film of CuCl(110) on CuGaS2(101), coincidence cell 2 by r²SCAN+rVV10 with HSE06 band edges → VBO (CuCl − CuGaS2) 0.0658 eV, CBO (CuCl − CuGaS2) 0.246 eV
film of SrF2(110) on CuInSe2(110) by r²SCAN+rVV10 with HSE06 band edges → VBO (SrF2 − CuInSe2) -4.61 eV, CBO (SrF2 − CuInSe2) 3.72 eV
film of CaTiO3(001) on LaRhO3(100) by r²SCAN+rVV10 with HSE06 band edges → VBO (CaTiO3 − LaRhO3) -1.56 eV, CBO (CaTiO3 − LaRhO3) 0.222 eV
film of KMgF3(100) on Cu3TaSe4(100) by r²SCAN+rVV10 with HSE06 band edges → VBO (KMgF3 − Cu3TaSe4) -4.00 eV, CBO (KMgF3 − Cu3TaSe4) 3.40 eV
film of cubic ZnS(110) on CaF2(110) by r²SCAN+rVV10 with HSE06 band edges → VBO (ZnS − CaF2) 3.96 eV, CBO (ZnS − CaF2) -2.13 eV
film of MgO2H2(0001) on NaScO2(0001) by r²SCAN+rVV10 with HSE06 band edges → VBO (MgO2H2 − NaScO2) -2.31 eV, CBO (MgO2H2 − NaScO2) -1.55 eV
film of KI(100) on NaMgAs(001) by r²SCAN+rVV10 with HSE06 band edges → VBO (KI − NaMgAs) -2.51 eV, CBO (KI − NaMgAs) 0.440 eV
film of monoclinic ZrO2(110) on LiNbO3(11-20) by r²SCAN+rVV10 with HSE06 band edges → VBO (ZrO2 − LiNbO3) 0.418 eV, CBO (ZrO2 − LiNbO3) 0.584 eV
film of ZnSiAs2(101) on LiZnP(110) by r²SCAN+rVV10 with HSE06 band edges → VBO (ZnSiAs2 − LiZnP) -0.0477 eV, CBO (ZnSiAs2 − LiZnP) -0.206 eV
film of MgBr2(0001) on SiGe(110) by r²SCAN+rVV10 with HSE06 band edges → VBO (MgBr2 − SiGe) -2.96 eV, CBO (MgBr2 − SiGe) 1.49 eV
film of ZnTe(110) on YNiSb(110) by r²SCAN+rVV10 with HSE06 band edges → VBO (ZnTe − YNiSb) -1.14 eV, CBO (ZnTe − YNiSb) 0.490 eV
film of HfS2(0001) on rhombohedral Ga2O3(0001) by r²SCAN+rVV10 with HSE06 band edges → VBO (HfS2 − Ga2O3) 0.324 eV, CBO (HfS2 − Ga2O3) -2.46 eV
film of Sr2TiO4(001) on Na3AgO2(001) by r²SCAN+rVV10 with HSE06 band edges → VBO (Sr2TiO4 − Na3AgO2) -0.533 eV, CBO (Sr2TiO4 − Na3AgO2) 0.706 eV
film of Ag3AsSe3(11-20) on Zn3Mo2O9(001) by r²SCAN+rVV10 with HSE06 band edges → VBO (Ag3AsSe3 − Zn3Mo2O9) 2.19 eV, CBO (Ag3AsSe3 − Zn3Mo2O9) -0.868 eV
P-3m1 ZrSe2(0001) on Pbam Ca2SnO4(010) by r²SCAN+rVV10 with HSE06 band edges → VBO (ZrSe2 − Ca2SnO4) 1.31 eV, CBO (ZrSe2 − Ca2SnO4) -2.32 eV
film of rhombohedral Ga2O3(01-12) on K2S3(010) by r²SCAN+rVV10 with HSE06 band edges → VBO (Ga2O3 − K2S3) -1.91 eV, CBO (Ga2O3 − K2S3) 0.358 eV
film of Cu2O(110) on SiC(110) [F-43m] by r²SCAN+rVV10 with HSE06 band edges → VBO (Cu2O − SiC) 0.665 eV, CBO (Cu2O − SiC) 0.393 eV
Fm-3m CdF2(111) on R-3m CdCl2(0001) by r²SCAN+rVV10 with HSE06 band edges → VBO (CdF2 − CdCl2) -0.0616 eV, CBO (CdF2 − CdCl2) 0.301 eV
P63mc AlN(11-20) on P3121 GaPO4(10-10) by r²SCAN+rVV10 with HSE06 band edges → VBO (AlN − GaPO4) 0.636 eV, CBO (AlN − GaPO4) -0.433 eV
film of SrTiO3(110) on Sb2S3(100) by r²SCAN+rVV10 with HSE06 band edges → VBO (SrTiO3 − Sb2S3) -1.16 eV, CBO (SrTiO3 − Sb2S3) 0.387 eV
F-43m BeSe(110) on I23 Bi12GeO20(110) by r²SCAN+rVV10 with HSE06 band edges → VBO (BeSe − Bi12GeO20) 1.73 eV, CBO (BeSe − Bi12GeO20) 1.70 eV
film of CaO(100) on BaSe(100), coincidence cell 2 by r²SCAN+rVV10 with HSE06 band edges → VBO (CaO − BaSe) -1.16 eV, CBO (CaO − BaSe) 1.48 eV
film of LiBr(100) on BeO(10-10) by r²SCAN+rVV10 with HSE06 band edges → VBO (LiBr − BeO) 1.86 eV, CBO (LiBr − BeO) -1.60 eV
film of NaMgF3(001) on trigonal SiO2(10-10) by r²SCAN+rVV10 with HSE06 band edges → VBO (NaMgF3 − SiO2) -1.26 eV, CBO (NaMgF3 − SiO2) 0.481 eV
film of Bi2Ti4O11(100) on RbO(011) by r²SCAN+rVV10 with HSE06 band edges → VBO (Bi2Ti4O11 − RbO) -2.16 eV, CBO (Bi2Ti4O11 − RbO) -2.10 eV
Fm-3m PbF2(110) on Fm-3m PbS(110), fit 2 by r²SCAN+rVV10 with HSE06 band edges → VBO (PbF2 − PbS) -2.90 eV, CBO (PbF2 − PbS) 2.09 eV
R-3c AlF3(01-12) on R-3c Ga2O3(10-11), fit 2 by r²SCAN+rVV10 with HSE06 band edges → VBO (AlF3 − Ga2O3) -2.25 eV, CBO (AlF3 − Ga2O3) 3.86 eV
film of RbCaF3(100) on BaSiF6(10-10) by r²SCAN+rVV10 with HSE06 band edges → VBO (RbCaF3 − BaSiF6) 0.841 eV, CBO (RbCaF3 − BaSiF6) -0.757 eV
film of MgBr2(0001) on GeSe(100) by r²SCAN+rVV10 with HSE06 band edges → VBO (MgBr2 − GeSe) -3.07 eV, CBO (MgBr2 − GeSe) 1.06 eV
I4/mcm TlSe(100) on I4/mcm TlInSe2(100), fit 2 by r²SCAN+rVV10 with HSE06 band edges → VBO (TlSe − TlInSe2) 0.228 eV, CBO (TlSe − TlInSe2) -0.198 eV
film of monoclinic HfO2(11-1) on Ag2GeS3(100) by r²SCAN+rVV10 with HSE06 band edges → VBO (HfO2 − Ag2GeS3) -1.93 eV, CBO (HfO2 − Ag2GeS3) 2.11 eV
P42/mnm ZnF2(110) on Pnnm PtO2(110) by r²SCAN+rVV10 with HSE06 band edges → VBO (ZnF2 − PtO2) -2.43 eV, CBO (ZnF2 − PtO2) 1.61 eV